| crystal | space group | theory | r2SCAN band gap with spin-orbit coupling [eV] |
|---|---|---|---|
| orthorhombic AlSr3As3 | Pnma | r2SCAN + SOC | 0.89 |
| trigonal MoY2Ra3O9 | P-3m1 | r2SCAN + SOC | 2.27 |
| CsPbInBr6 | P312 | r2SCAN + SOC | 2.90 |
| triclinic C8H8CuF6N4Sb | P-1 | r2SCAN + SOC | 1.78 |
| Ca2B2O5 | P212121 | r2SCAN + SOC | 5.40 |
| orthorhombic BiBa2CsO5 | Immm | r2SCAN + SOC | 1.93 |
| cubic ZrCu3LiSe4 | P-43m | r2SCAN + SOC | 1.93 |
| triclinic C21H14ClNO | P-1 | r2SCAN + SOC | 2.76 |
| orthorhombic VRb3O2S2 | Fmm2 | r2SCAN + SOC | 2.50 |
| monoclinic C4H5CdN3O6 | P21/c | r2SCAN + SOC | 3.94 |
| tetragonal BaCsSb | P4/nmm | r2SCAN + SOC | 1.42 |
| triclinic C6H6N2O5 | P-1 | r2SCAN + SOC | 2.63 |
| rhombohedral BiLa3S6 | R-3 | r2SCAN + SOC | 1.98 |
| cubic Ca8N4Se | F-43m | r2SCAN + SOC | 0.98 |
| LiZrCoGe | F-43m | r2SCAN + SOC | 1.32 |
| RbTlCaCl4 | I4mm | r2SCAN + SOC | 4.42 |